Computed values

* As2BaNbO8 (P-3m1, no. 164): GGA-PBEsol atomic volume 16 A^3/atom